An interstitial Co atom in zinc molybdenum oxide [P-1, triclinic] was studied in the study of a defect (r2SCAN, against HSE06's band edges), where its mid-gap defect formation energy in the most favourable chemical-potential limit equals 0.49 eV and its formation energy of the interstitial with the Fermi level at midgap, referenced to the pure element equals 0.10 eV.
Within the study of a defect (r2SCAN+rVV10, against HSE06's band edges), interstitial Hg in MgHgSeS [R3m] is found to have a mid-gap defect formation energy in the most favourable chemical-potential limit of 1.47 eV and a formation energy of the interstitial with the Fermi level at midgap, referenced to the pure element of 1.47 eV.
Within the study of a defect (r2SCAN+rVV10, against HSE06's band edges), an interstitial F atom in CuIn3As2Se2 [P-4m2, tetragonal] is found to have a mid-gap defect formation energy in the most favourable chemical-potential limit of 0.84 eV and a formation energy of the interstitial with the Fermi level at midgap, referenced to the pure element of -2.69 eV.
Within the study of a defect (r2SCAN+rVV10, against HSE06's band edges), an interstitial Ag atom in Sr4Bi2O [I4mm, tetragonal] is found to have a mid-gap defect formation energy in the most favourable chemical-potential limit of 0.71 eV and a formation energy of the interstitial with the Fermi level at midgap, referenced to the pure element of 0.71 eV.
Within the study of a defect (r2SCAN, against HSE06's band edges), Fe on Zr's site in ZrO2 [Pca21] is found to have a mid-gap defect formation energy in the most favourable chemical-potential limit of 0.71 eV.
An interstitial Zn atom in TbCuW2O8 [P-1, triclinic] was studied in the study of a defect (r2SCAN, against HSE06's band edges), where its mid-gap defect formation energy in the most favourable chemical-potential limit equals 2.62 eV and its formation energy of the interstitial with the Fermi level at midgap, referenced to the pure element equals 0.56 eV.
Interstitial Be in post-perovskite MgGeO3 [Cmcm] was studied in the study of a defect (r2SCAN, against HSE06's band edges, with one trapped carrier's self-interaction removed), where its mid-gap defect formation energy in the most favourable chemical-potential limit equals 1.08 eV and its formation energy of the interstitial with the Fermi level at midgap, referenced to the pure element equals -2.19 eV.
In-site Co in calcium ferrite-type strontium indium oxide was studied in the study of a defect (r2SCAN, against HSE06's band edges), where its mid-gap defect formation energy in the most favourable chemical-potential limit equals 1.06 eV.
Interstitial As in SnTaO3 [C2] was studied in the study of a defect (r2SCAN, against HSE06's band edges), where its mid-gap defect formation energy in the most favourable chemical-potential limit equals -0.34 eV and its formation energy of the interstitial with the Fermi level at midgap, referenced to the pure element equals -0.50 eV.
The Sr vacancy in Sr3SiO [Pnma, orthorhombic] was studied in the study of a defect (r2SCAN+rVV10, against HSE06's band edges), where its mid-gap defect formation energy in the most favourable chemical-potential limit equals 1.33 eV.
Within the study of a defect (r2SCAN, against HSE06's band edges), Ti-site Rh in Ruddlesden-Popper Ca3Ti2O7 is found to have a mid-gap defect formation energy in the most favourable chemical-potential limit of 0.18 eV.
Within the study of a defect (r2SCAN, against HSE06's band edges), In-site vanadium in Cu2ZnIn2S5 [Cm, monoclinic] is found to have a mid-gap defect formation energy in the most favourable chemical-potential limit of 0.64 eV.
Within the study of a defect (r2SCAN, against HSE06's band edges), Sr-site Mn in SrAu2O4 [I4_1/a, tetragonal] is found to have a mid-gap defect formation energy in the most favourable chemical-potential limit of 4.35 eV.
Within the study of a defect (r2SCAN, against HSE06's band edges), a Cu interstitial in Cu2GeO3 [Cc, monoclinic] is found to have a mid-gap defect formation energy in the most favourable chemical-potential limit of 1.09 eV and a formation energy of the interstitial with the Fermi level at midgap, referenced to the pure element of 1.09 eV.
Ta on Cu's site in stannite Cu2ZnGeS4 [I-42m] was studied in the study of a defect (r2SCAN, against HSE06's band edges), where its mid-gap defect formation energy in the most favourable chemical-potential limit equals 3.93 eV.
Within the study of a defect (r2SCAN, against HSE06's band edges), In-site Fe in In3GaP4 [P-43m, cubic] is found to have a mid-gap defect formation energy in the most favourable chemical-potential limit of 1.54 eV.
Interstitial Cl in monoclinic Dy2O3 [C2/m] was studied in the study of a defect (r2SCAN, against HSE06's band edges, with one trapped carrier's self-interaction removed), where its mid-gap defect formation energy in the most favourable chemical-potential limit equals 2.96 eV and its formation energy of the interstitial with the Fermi level at midgap, referenced to the pure element equals 1.64 eV.
Within the study of a defect (r2SCAN+rVV10, against HSE06's band edges), Sb-site vanadium in BiSb7Te12 [C2/m, monoclinic] is found to have a mid-gap defect formation energy in the most favourable chemical-potential limit of 0.20 eV.
In-site Ti in In2SnTe [I-42d, tetragonal] was studied in the study of a defect (r2SCAN+rVV10, against HSE06's band edges), where its mid-gap defect formation energy in the most favourable chemical-potential limit equals 1.68 eV.
Within the study of a defect (r2SCAN, against HSE06's band edges), an interstitial Br atom in In4Sn3O12 [P-1, triclinic] is found to have a mid-gap defect formation energy in the most favourable chemical-potential limit of 5.58 eV and a formation energy of the interstitial with the Fermi level at midgap, referenced to the pure element of 4.50 eV.
Within the study of a defect (r2SCAN+rVV10, against HSE06's band edges, with one trapped carrier's self-interaction removed), Rb on Ba's site in Ba4In2Te2Se5 [P4/mbm] is found to have a mid-gap defect formation energy in the most favourable chemical-potential limit of -0.09 eV.
Within the study of a defect (r2SCAN+rVV10, against HSE06's band edges), an interstitial Fe atom in Ga7Te10 [R32, rhombohedral] is found to have a mid-gap defect formation energy in the most favourable chemical-potential limit of 1.35 eV and a formation energy of the interstitial with the Fermi level at midgap, referenced to the pure element of 1.35 eV.
Within the study of a defect (r2SCAN+rVV10, against HSE06's band edges), Ge-site Al in chalcopyrite MgGeSb2 is found to have a mid-gap defect formation energy in the most favourable chemical-potential limit of -0.10 eV.
Within the study of a defect (r2SCAN, against HSE06's band edges), interstitial F in CdZnGe2P4 [I-4] is found to have a mid-gap defect formation energy in the most favourable chemical-potential limit of 1.52 eV and a formation energy of the interstitial with the Fermi level at midgap, referenced to the pure element of -1.91 eV.
Within the study of a defect (r2SCAN, against HSE06's band edges, with one trapped carrier's self-interaction removed), an Al interstitial in aluminum orthotantalate [Pbcn, orthorhombic] is found to have a mid-gap defect formation energy in the most favourable chemical-potential limit of -2.13 eV, a formation energy of the interstitial with the Fermi level at midgap, referenced to the pure element of -3.85 eV and a ΔH_f of the defect at E_F = E_VBM + E_g/2 on its energetically preferred site, in its most favorable growth limit of -2.13 eV.
Ca-site Na in Ca2AgTaO6 [P2_1/m, monoclinic] was studied in the study of a defect (r2SCAN, against HSE06's band edges), where its mid-gap defect formation energy in the most favourable chemical-potential limit equals 0.76 eV.
Within the study of a defect (r2SCAN, against HSE06's band edges), substitutional Cd in diamond cubic elemental silicon [Fd-3m, cubic] is found to have a mid-gap defect formation energy in the most favourable chemical-potential limit of 2.52 eV.
Within the study of a defect (r2SCAN, against HSE06's band edges), P-site C in CuAu-ordered InGaP2 is found to have a mid-gap defect formation energy in the most favourable chemical-potential limit of 1.96 eV.
An interstitial H atom in K2PtAs2 [Cmcm, orthorhombic] was studied in the study of a defect (r2SCAN, against HSE06's band edges), where its mid-gap defect formation energy in the most favourable chemical-potential limit equals 1.21 eV.
Within the study of a defect (r2SCAN+rVV10, against HSE06's band edges), C on P's site in AgP15 [P-1] is found to have a mid-gap defect formation energy in the most favourable chemical-potential limit of 1.96 eV.
An interstitial Fe atom in triclinic CaSi2O5 was studied in the study of a defect (r2SCAN, against HSE06's band edges), where its mid-gap defect formation energy in the most favourable chemical-potential limit equals 4.04 eV and its formation energy of the interstitial with the Fermi level at midgap, referenced to the pure element equals 4.04 eV.
Within the study of a defect (r2SCAN, against HSE06's band edges, with one trapped carrier's self-interaction removed), an interstitial Li atom in Ga4TiO8 [C2/m, monoclinic] is found to have a mid-gap defect formation energy in the most favourable chemical-potential limit of -0.78 eV and a formation energy of the interstitial with the Fermi level at midgap, referenced to the pure element of -3.12 eV.